{"formula": "4H-silicon carbide", "sg": "P6₃mc, no. 186", "case": "defect pair of a Ti-for-Si substitution and a P-for-C substitution, 4H polytype, charge +1, C3v symmetry", "xc": "r2SCAN", "interatomic distance d_P–Si from the defect P, averaged over 3 adjacent Si atoms [Å]": 2.158, "net spin magnetic moment [μB]": 0}